Simulation summary

PBEsol+DMFT run on TaVIr10 in C2/m finished: largest screened d-shell local moment in the paramagnetic phase = 0.093 μB, maximum instantaneous local moment of a d shell = 1.795 μB, quasi-particle mass in units of the bare band mass = 1.018
BEEF-vdW run on SrMg7O8 in P3m1 finished: volume = 13.4 Å³ per atom
PET-OMAD-S (machine-learned potential) run on Hf2PdAg3 in P4mm finished: shear modulus (VRH average) = 31.27 GPa, VRH Young's modulus = 87.10 GPa, elastic stiffness constant C11 = 150.8 GPa, elastic stiffness constant C12 = 149.1 GPa, elastic stiffness constant C13 = 98.00 GPa, elastic stiffness constant C33 = 231.1 GPa
r2SCAN+D3(BJ) run on LiTeO3F in C2/m (remark: doubtful) finished: hole conductivity effective mass (directional harmonic mean) = 4.427 mₑ
r2SCAN meta-GGA run on Ca2BiSb2 in Immm finished: lattice parameter along the a axis = 4.368 Å, cell parameter along the b axis = 7.762 Å, lattice constant c = 8.994 Å, density ρ = 5.801 g cm⁻³, ⟨dNN⟩ = 3.208 Å, minimum first-shell distance around Sb = 3.092 Å
r2SCAN meta-GGA run on Mn2Sb in P4/nmm (remark: not the ground state; doubtful) finished: enthalpy of formation = -0.14 eV/atom [observed: formation enthalpy = -7.8 kcal/mol, or -0.113 eV/atom (298 K)]
r2SCAN meta-GGA run on AgCd2InS4 in I-42m, (001)-plane biaxial strain: -1.5% finished: lowest zone-centre optic mode frequency (negative when imaginary) = 40.68 1/cm
DFT-LDA run on YSc2GaN4 in Pmmm finished: volume = 11.3 Å³ per atom
r2SCAN meta-GGA run on Ta3NiPt in Fmm2 finished: volume = 16.0 Å³ per atom
HSE06 hybrid DFT run on LiO8 in C2 finished: computed band gap = 0.00 eV
PET-OMAD-S+D3(BJ) (machine-learned potential) run on W2SnS3Se3 in Cm finished: bulk modulus = 60 GPa
r2SCAN+D3(BJ) run on KHBr2 in R-3m finished: hole conductivity effective mass (directional harmonic mean) = 1.438 mₑ
DFT (PBEsol) run on AgCu2AuSn2 in I4mm, sheared by +3.6% between the [110] and [001] axes finished: density of states within about 0.2 eV of the Fermi energy = 0.301 states/eV per atom, strain-induced change in total energy = 1.517 meV/atom, τ_shear = 0.740 GPa
DFT (PBEsol) run on CaCuP in P6_3/mmc finished: volume = 17.9 Å³ per atom
HSE06 hybrid DFT run on VZn in P2_1/m finished: lowest zone-centre optic mode frequency (negative when imaginary) = 56.05 1/cm
HSE06 hybrid DFT run on Al4P3As in Amm2, biaxially strained by -4.5% in the (010) plane, cell otherwise fixed finished: computed minimum direct energy gap = 1.531 eV
SevenNet-0 (machine-learned potential) run on TiGaSi in Cmcm, -1.2% biaxial strain in the (001) plane (remark: without LO-TO splitting) finished: top zone-centre optical mode = 311 1/cm
DFT (PBEsol) run on LiLa2CuO2Te2 in P-4m2 finished: static dielectric constant ε0 = 18.4
PET-MAD-S 1.6 (machine-learned potential) run on AgAlSe2 (silver aluminum selenide) in P-4m2 finished: enthalpy of formation = -0.71 eV/atom
PET-OMat-S (machine-learned potential) run on MgZnSe2 in P-4m2, at 1 GPa finished: volume = 24.8 Å³ per atom
SevenNet-l3i5 (machine-learned potential) run on Na2LiN9 in C2/m finished: shear modulus (VRH average) = 8.01 GPa, VRH Young's modulus = 22.07 GPa, highest Gamma-point phonon wavenumber of the calculated cell = 2215 1/cm, ΔH_mix relative to NaN3 (R-3m) and LiN3 (R-3m) = 3.725 meV/atom, polycrystalline Poisson's ratio ν (Hill average) = 0.378, longitudinal wave speed cL in a polycrystal = 4.776 km s⁻¹
DFT (PBEsol) run on Tl4InBr3I2 in C2/m finished: computed band gap = 1.41 eV
HSE06 hybrid DFT run on BaAu2AlGe in F222 finished: density of states within about 0.4 eV of the Fermi energy = 0.373 states/eV per atom
DD-RSH-CAM run on 9R-zinc sulfide in R3m finished: computed band gap = 4.17 eV [observed: ZnS (phase not stated): band gap = 3.8 eV (n-type)]